Computed values

[LC-ωPBE-D3(BJ)/SMD//B3LYP-D4] oxidation by aqueous peracetic acid (PAA) of the Ge–Ge bond in germanium modeled as a Ge(GeH₃)₂F–GeH₃ cluster, 3 extra explicit waters, c(etchant) = 1 mol/L, oxidation in one step (remark: this method missed its lab check; the change with temperature is unreliable; ωB97M-V's barriers for Ge and SiGe are far above those from measured etch rates): log10 of the per-bond transition state theory rate in s⁻¹ at 80 °C in 1 M etchant = -10.6
[CCSD(T)//ωB97X-D3(BJ)] the gas-phase dissociative ionization e⁻ + B(OiPr)2 → B(OiPr)⁺ + OiPr + 2 e⁻ (remark: not checked against measurements): thermochemical onset at 0 K = 12.30 eV
[ωB97M-V//ωB97X-D3(BJ)] gaseous MoO2Cl, name: chlorodioxomolybdenum (remark: a ground state's spin is unsure): molybdenum 4d content of the orbital containing the added electron in the relaxed negative ion = 64 %, oxygen 2p content of the orbital containing the added electron in the relaxed negative ion = 20 %, chlorine 3p content of the orbital containing the added electron in the relaxed negative ion = 9 %, residual weight of the relaxed anion's extra-electron orbital after projecting out the occupied free-atom shells = 6 %, rms radius of the added electron's orbital at the anion equilibrium geometry = 1.5 Å
[GGA-PBEsol] Co (space group P63/mmc), cleavage through a sheet of Se on Co sites in the (0001) plane, 4.78 Se per nm² or 1 per 4 primitive cells of the plane, neutral cell, cut between atomic planes 1.98 Å apart (remark: not checked against measurements): relaxed cleavage energy (sum over both faces) = 3.57 J/m2
[r2SCAN+rVV10] Cu₂O(100) surface bearing 5.6 bridging OH groups per nm², representing the native oxide of copper, reaction HfCp2Cl2 → Hf(C5H5)2Cl* + Cl* (HfCp2Cl2 = dichlorobis(cyclopentadienyl)hafnium), 1.43 nm² supercell (remark: this method missed its lab check on barriers): reaction barrier from the adsorbed state = 0.28 eV, ETS relative to the separated reactants = -0.99 eV
[r2SCAN+rVV10] clean Si(001)-2×1, band of the bend of SiH bonded to C and two Si (mixed with the skeletal bend at C bonded to four Si; antisymmetric Si-C stretch of C bonded to four Si; the lower in wavenumber of 2 such; 2 modes per cell) at the reacting site after the step SiH2Cl2(g) → SiHCl2* + H* (at the two atoms of one dimer (bare Si and bare C)), 2.4 nm² cell (remark: the product may have lower forms; less sure, as it couples to atoms that were held): intensity-weighted ⟨ν̃_harm⟩ = 632 1/cm, harmonic wavenumber ν̃ of the deuterated analogue (D instead of H) = 569 1/cm
[r2SCAN+rVV10] monoclinic HfO₂(1̄11) hydroxylated to 2.3 bridged and 2.3 terminal OH groups/nm², Si atom (bonded to 2 N and 2 C) of intact adsorbed SiMe2(NMe2)2, θ = 0.76 nm⁻²: minimum Si–N bond length = 1.74 Å, longest Si–N bond length = 1.81 Å, minimum Si–C bond length = 1.86 Å, longest Si–C bond length = 1.87 Å, vertical offset Δz from the highest non-H atom of the pre-adsorption surface = 2.2 Å
[ωB97M-V//ωB97X-D3(BJ)] gas-phase dissociative electron attachment e⁻ + SnMe(OMe)3 → Sn(OMe)3 + CH3⁻ (remark: not checked against measurements): thermochemical onset at 0 K = 2.84 eV
[r²SCAN] amorphous InGaZnO4 of low density (5.24 g/cm³), O atom (bonded to 3 Ga; to 2 Ga and 1 Zn without the defect; 1.89 Å from the defect) at an O vacancy (charge +2; the missing O was bonded to 1 In and 2 Ga; nearest metals Ga at 1.9 Å, Ga at 2.0 Å, In at 2.6 Å, In at 3.0 Å and Zn at 3.5 Å) (remark: not checked against measurements; a learned potential made the glass; without the cell's charged background, about 0.2 eV higher per unit of positive charge; with the core hole its sign may differ): initial-state contribution to the O 1s binding energy shift from the average over O atoms in the defect-free film = 0.88 eV, defect-induced initial-state shift in the O 1s binding energy of the same atom = 1.22 eV
[r2SCAN with HSE06 band edges] zinc-blende GeSi (space group F-43m), H on Ge's site, in the growth that favours it most, with chemical potentials relative to the elements of -0.71 eV for H and 0 eV for Ge (remark: not checked against measurements): E_form at the VBM (q = +1) = 3.93 eV, E_form at the VBM (q = 0) = 4.04 eV, E_form at the VBM (q = -1) = 4.50 eV, E_form at the VBM (q = -2) = 5.41 eV, E_form at the VBM (q = -3) = 6.73 eV, ΔHf (EF = E_VBM + Eg/2) = 3.96 eV
[RPBE] RuAl (CsCl prototype), Σ5 (210)[001] symmetric tilt GB, S on Ru site, one segregated atom for every 1.19 nm² of boundary (remark: not checked against measurements): E_seg,min (from a substitutional site in bulk RuAl, negative if bound) = -1.90 eV
[r2SCAN-D4/SMD//B3LYP-D4] breaking of the Ga-P bond in a cluster model of GaP, Ga(OH)₂(H₂O)-PH₂, on reaction with HF in the aqueous phase, 2 additional explicit water molecules, 1 M etchant, pathway in which the metal first binds the incoming group (remark: this method missed its lab check; includes the metal's uptake of water; the metal may hold too few waters): free energy of the pre-reaction complex with respect to the isolated reactants at 25 °C = -20.7 kJ mol⁻¹, Gibbs energy of the first transition state relative to the separated reactants (Ga-F forms, Ga-O breaks and 2 H transfers, 25 °C) = 13.5 kJ/mol, free energy of intermediate 1 (bond not yet cleaved, new ligand other than water bound to the metal) at 25 °C with respect to the separated reactants = -33.9 kJ mol⁻¹, ΔG‡(TS2, H transfer) measured from the separated reactants at 25 °C = 20.0 kJ mol⁻¹, G(INT2) − G(separated reactants) at 25 °C (bond intact, new non-aqua ligand on the metal) = -19.1 kJ mol⁻¹, G_rel of the product complex (25 °C, reference: infinitely separated reactants) = -32.9 kJ mol⁻¹
[HSE06 ΔSCF on r2SCAN+rVV10 geometries] bare AlN(10-10), surface Al atom (bonded to 3 N, and to C of the adsorbate; level with the adsorbate-free surface's top heavy atom; one of 2 alike) beside intact adsorbed RuCp2, coverage 1.08 per nm² (remark: its lab check passed, but had no case like this; partly dissociated, with a bond stretched by over 18%; its calibration, in a metal, may not carry over): Al 2p3/2 binding energy (referenced to the vacuum level of the adsorbate-free surface, calibrated to one measured line) = 77.84 eV
[RPBE//rev-vdW-DF2] decomposition of surface-bound O₂ to 2 surface-bound oxygen atoms on the Ru(101̄5) facet (remark: not checked against measurements): energy change of the surface reaction, each species adsorbed on its own = -3.41 eV
[ωB97M-V/C-PCM//B3LYP-D4] Si–O bond cleavage in Si(OH)F₂-OSiH₃ (SiO₂ cluster model) by acetic acid in aqueous solution, explicit solvation by 3 further H2O, 1 mol dm⁻³ etchant, by an associative mechanism (remark: this method missed its lab check; in ωB97M-V/SMD it lies below a neighboring minimum, so is no barrier from that side): ΔG_TS1 relative to the sum of the isolated reactants (Si–O bond making, T = 25 °C) = 36.2 kJ mol⁻¹
[transition-state theory on ωB97M-V//r2SCAN+rVV10] a-Al₂O₃ slab with 7.2 surface OH per nm², reaction C2H5S* → C2H4 + S* + H* at a full inhibitor layer of ethanethiol (bound by EtSH + OH* → C2H5S* + H2O; 4.5 per nm²), 1.11 nm² supercell (remark: r2SCAN+rVV10 missed its lab check on layers' densities and losses; one patch of a glass that a learned potential made; the slab has a lower form; with estimated vibrations): log10 of the net rate per site in s⁻¹ at 150 °C, ignoring competing reactions = -16.5, log10 of the net rate per site in s⁻¹ at 250 °C, ignoring competing reactions = -10.8, log10 of the net rate per site in s⁻¹ at 350 °C, ignoring competing reactions = -6.9, log10 of the net rate per site in s⁻¹ at 450 °C, ignoring competing reactions = -4.0
[PBE0-D3(BJ)] gas-phase reaction YCp2Et → YCp2 + Et: d(Y-C) to the leaving ligand in the reactant = 2.356 Å, Σ(Wiberg-Mayer bond orders) to the leaving ligand = 0.70, compliance-based force constant of the bond that breaks = 144 N/m, sum of Bader atomic charges over the leaving ligand in the reactant = -0.62 e, bond snapping energy (electronic, unrelaxed fragments) = 311 kJ mol⁻¹
[rev-vdW-DF2] reaction MoO2Br2(g) + 2 H2(g) + 2/3 NH3(g) → Mo(s) + 1/3 N2(g) + 2 HBr(g) + 2 H2O(g) (remark: this method missed its lab check, putting depositions too far uphill): electronic reaction energy ΔEr = 1.19 eV, ΔrG at 200 °C, pi = 1 bar for every gas = 0.81 eV, ΔrG at 300 °C, pi = 1 bar for every gas = 0.70 eV, ΔrG at 400 °C, pi = 1 bar for every gas = 0.60 eV
[CCSD(T)//ωB97X-D3(BJ)] gas-phase dissociative ionization e⁻ + SnMe3(SiH3) → SnMe3 + SiH3⁺ + 2 e⁻ (remark: not checked against measurements): thermochemical onset at 0 K = 10.98 eV
[CCSD(T)//PBE0-D3(BJ)] the gas-phase reaction SiCl3N(C(CH3)(NCH3))(CH3) → CH3NC(CH3)NCH2 + SiHCl3 (remark: the same calculation in ωB97M-V missed its lab check on main-group barriers): enthalpy barrier at 298 K for one step = 254.8 kJ mol⁻¹
[ωB97M-V/SMD//B3LYP-D4] aqueous cleavage of the Si-C bond of Si(CH2SiH3)(OH)2-CH2SiH3 (a cluster model of SiC or SiCO) by water (helped by H2PO4⁻), 3 additional explicit water molecules, 1 M etchant, direct pathway without an adduct, not the lowest path found (remark: this method missed its lab check): free energy of activation ΔG_act (25 °C, max. rise from reactants or any prior minimum) = 162.4 kJ mol⁻¹
[RPBE//rev-vdW-DF2] Si-terminated MoSi₂(101̄1) slab (hexagonal bulk structure) with SiHF₂ adsorbed (remark: the same calculation in rev-vdW-DF2 missed its lab check; the surface itself rearranges; a pose with a barely broken bond is lower; some starts fell apart, so it may be short-lived): formation energy (gas-phase references: HF, SiH₄, H₂) = -2.09 eV
[ωB97M-V//ωB97X-D3(BJ)] dissociative attachment of a free electron to ReOCl₂ (gas phase, products ReOCl⁻ and Cl) (remark: not checked against measurements): thermochemical onset at 0 K = 2.17 eV
[LC-ωPBE-D3(BJ)/SMD//B3LYP-D4] the aqueous oxidation of the Si-H bond of SiH-H on an edge of a ten-atom cage cut from silicon and capped with H, as on a (100) face (a cluster model of silicon) by HO2⁻, 3 further explicit waters, etchant at 1 mol/L, multistep oxidation (remark: this method missed its lab check; the change with temperature is unreliable): log10 of the per-bond transition state theory rate in s⁻¹ at 80 °C in 1 M etchant = -3.4
[r2SCAN+rVV10//rev-vdW-DF2] TiCl₃* on Si-terminated TiSi₂(021) (C49 phase, cell with a < c < b) (remark: the same calculation in rev-vdW-DF2 missed its lab check on binding energies; the surface itself rearranges): ΔG_ads (harmonic approximation, 200 °C, 10 Pa) = -0.98 eV, ΔG_ads (harmonic approximation, 300 °C, 10 Pa) = -0.70 eV, ΔG_ads (harmonic approximation, 400 °C, 10 Pa) = -0.41 eV
[r2SCAN-D4//ωB97X-D3(BJ)] gas-phase dissociation Si(OH)2(OMe) → Si(OH)(OMe) + OH (remark: not checked against measurements): BDE at 0 K = 3.57 eV
[CCSD(T)//PBE0-D3(BJ)] gas-phase reaction GeCl4(thf) → GeCl4 + THF, thf: tetrahydrofuran (remark: not checked against measurements; a ligand is only loosely held): DH_298 (bond dissociation enthalpy) = 17.7 kJ mol⁻¹
[r²SCAN] orthorhombic Rh₂Si (space group No. 62), Siᵢ defect, Si-Si split interstitial on the Si site, lowest-energy configuration found: defect relaxation volume (96-site supercell) = 16.9 Å3
[GGA-PBEsol] a 5-atom W cluster on bare β-Mo2N(001), unreacted with the surface (remark: the same calculation in r2SCAN+rVV10 missed its lab check; rests on an intact structure that is metastable against reacting with the surface): energy of the heaped or upright form less the flat-lying form = -0.10 eV
[HSE] β-silicon nitride, Si(N)-V(N) pair, 3-fold Si-coordinated N site (mean distance 1.73 Å) and 3-fold Si-coordinated N site (mean distance 1.74 Å), total magnetic moment 1 μB for q = +1 and 0 μB for q = 0, metastable configuration for q = +1: offset ΔQ of the potential energy curve minima for charge states +1 and 0 = 1.70 amu^½ Å, maximum atomic displacement between charge states +1 and 0 = 0.17 Å
[TASK on r2SCAN geometries] InP (space group F-43m) doped with 7.3×10²⁰ cm⁻³ Si occupying 3.7% of the In sublattice, periodic doping, neutral charge state, lattice vectors held at pristine r2SCAN+rVV10 values, SOC off (remark: not checked against measurements): host-core-aligned shift of the valence band maximum (VBM) with doping = -0.060 eV, spectral weight PKm(k) of the valence band edge state = 96 %, Si-projected weight of the valence-band edge = 0.3 %, CBM energy of the doped crystal relative to the pristine CBM, after alignment at the host cores = -0.256 eV, CBM spectral weight = 73 %, fraction of the conduction band edge state on silicon = 7.5 %
[transition-state theory on r2SCAN+rVV10] otherwise bare Ge(001)-(2×1), reaction SiH2Cl* → SiH2* + Cl* (decomposition of an adsorbed fragment; the group's Cl moves to a surface Ge atom that is three or more bonds from its site, and its Si atom bonds to a surface Ge atom that is two bonds from its site) at the two atoms of one dimer (Ge-SiH2Cl and Ge-Cl), 2.56 nm² surface cell (remark: this method missed its lab check on barriers; a higher saddle may lie on the way; a state with two lone dangling bonds may have a lower, spin-polarized form; other bonds change too): log10 of the rate coefficient for crossing the barrier, in s⁻¹, at 300 °C = 0.6, log10 of the rate coefficient for crossing the barrier, in s⁻¹, at 400 °C = 2.4, log10 of the rate coefficient for crossing the barrier, in s⁻¹, at 500 °C = 3.7